Pnma GeSe(100) on Pbcm PbO(100) | r2SCAN+rVV10 with HSE06 band edges | VBO (GeSe − PbO) 0.74 eV | CBO (GeSe − PbO) -0.83 eV
Pca21 ZrO2(110) with a F-43m LiAlGe(110) overlayer | r2SCAN+rVV10 with HSE06 band edges | VBO (LiAlGe − ZrO2) 4.93 eV | CBO (LiAlGe − ZrO2) -0.25 eV
Cmc21 Sr2Nb2O7(010) on P4/nmm SnO(001) | r2SCAN+rVV10 with HSE06 band edges | VBO (Sr2Nb2O7 − SnO) -3.25 eV | CBO (Sr2Nb2O7 − SnO) 0.56 eV
Fd-3m MgAl2O4(110) with a F-43m GaAs(110) overlayer | r2SCAN+rVV10 with HSE06 band edges | VBO (GaAs − MgAl2O4) 4.06 eV | CBO (GaAs − MgAl2O4) -1.90 eV
F-43m CdSe(100) with a P-4m2 InGaAs2(001) [zincblende (100)] overlayer, coincidence cell 4 | r2SCAN+rVV10 with dielectric-dependent hybrid r2SCAN band edges (remark: not checked against measurements) | VBO (InGaAs2 − CdSe) 0.81 eV | CBO (InGaAs2 − CdSe) -0.36 eV
P42/mnm ZnF2(110) on F-43m GaP(110) | r2SCAN+rVV10 with HSE06 band edges | VBO (ZnF2 − GaP) -3.94 eV | CBO (ZnF2 − GaP) 0.00 eV
Pbam PbZrO3(001) with a Pm-3m BaZrO3(100) overlayer | r2SCAN+rVV10 with HSE06 band edges | VBO (BaZrO3 − PbZrO3) -0.60 eV | CBO (BaZrO3 − PbZrO3) 0.55 eV
P-4m2 AlInP2(112) [zincblende (110)] with an I-42d CuAlSe2(110) overlayer, coincidence cell 2 | r2SCAN+rVV10 (remark: not checked against measurements) | VBO (CuAlSe2 − AlInP2) 0.39 eV | CBO (CuAlSe2 − AlInP2) 0.11 eV
R-3m KTbS2(0001) with a P63/mmc ScAl3C3(0001) overlayer | r2SCAN+rVV10 with HSE06 band edges (remark: 4f levels left out) | VBO (ScAl3C3 − KTbS2) 2.37 eV | CBO (ScAl3C3 − KTbS2) -0.04 eV
I41/a SrWO4(101) on R3m MoS2(0001) | r2SCAN+rVV10 with HSE06 band edges | VBO (SrWO4 − MoS2) -1.19 eV | CBO (SrWO4 − MoS2) 3.35 eV
P-421m AgYTe2(001) with a F-43m SiC(100) overlayer | r2SCAN+rVV10 with HSE06 band edges | VBO (SiC − AgYTe2) -1.50 eV | CBO (SiC − AgYTe2) -0.71 eV
Ia-3 La2O3(110) with a Fm-3m PbS(110) overlayer | r2SCAN+rVV10 with HSE06 band edges | VBO (PbS − La2O3) 2.28 eV
P21/c Pb2O3(10-2) on Pbam PbZrO3(011) | r2SCAN+rVV10 with HSE06 band edges | VBO (Pb2O3 − PbZrO3) 0.12 eV | CBO (Pb2O3 − PbZrO3) -1.43 eV
Pbam Ca2SnO4(010) with a Pbca PdS2(001) overlayer | r2SCAN+rVV10 with HSE06 band edges | VBO (PdS2 − Ca2SnO4) 2.37 eV | CBO (PdS2 − Ca2SnO4) -1.20 eV
P63mc BeO(10-10) with a Cmcm SnSe(010) overlayer | r2SCAN+rVV10 with HSE06 band edges | VBO (SnSe − BeO) 4.31 eV | CBO (SnSe − BeO) -4.80 eV
I-42d CuGaSe2(103) with an I-42d AgGaS2(103) overlayer, coincidence cell 2 | HSE06 (remark: not checked against measurements) | VBO (AgGaS2 − CuGaSe2) -0.81 eV | CBO (AgGaS2 − CuGaSe2) 0.10 eV
P-4m2 InGaAs2(100) [zincblende (110)] with a F-43m CdS(110) overlayer, coincidence cell 3 | HSE06 (remark: this method missed its lab check) | VBO (CdS − InGaAs2) -1.55 eV | CBO (CdS − InGaAs2) -0.03 eV
I-42d CuBSe2(110) on R-3c ScBO3(10-14) | r2SCAN+rVV10 with HSE06 band edges | VBO (CuBSe2 − ScBO3) 3.64 eV | CBO (CuBSe2 − ScBO3) -0.34 eV
P42/mnm ZnF2(100) with a R3c ZnSnO3(11-20) overlayer | r2SCAN+rVV10 with HSE06 band edges | VBO (ZnSnO3 − ZnF2) 1.18 eV | CBO (ZnSnO3 − ZnF2) -1.83 eV
Im-3 IrAs3(110) on F-43m ZnTe(110) | r2SCAN+rVV10 with HSE06 band edges | VBO (IrAs3 − ZnTe) 1.16 eV | CBO (IrAs3 − ZnTe) -0.15 eV
I-42d MgGeP2(110) with an I-42d ZnSiAs2(110) overlayer | HSE06 (remark: not checked against measurements) | VBO (ZnSiAs2 − MgGeP2) 0.68 eV | CBO (ZnSiAs2 − MgGeP2) 0.29 eV
P63/mmc MoTe2(0001) with a C2/m As2Te3(001) overlayer | r2SCAN+rVV10 with HSE06 band edges | VBO (As2Te3 − MoTe2) 0.34 eV | CBO (As2Te3 − MoTe2) -0.20 eV
I-42d CdSnP2(100) with an I-42d CuAlTe2(001) overlayer, coincidence cell 2 | HSE06 (remark: not checked against measurements) | VBO (CuAlTe2 − CdSnP2) 0.78 eV | CBO (CuAlTe2 − CdSnP2) 1.68 eV
I-42d AgAlTe2(103) on I-42d CuInTe2(103), fit 2 | r2SCAN+rVV10 with dielectric-dependent hybrid r2SCAN band edges (remark: not checked against measurements) | VBO (AgAlTe2 − CuInTe2) -0.64 eV | CBO (AgAlTe2 − CuInTe2) 0.87 eV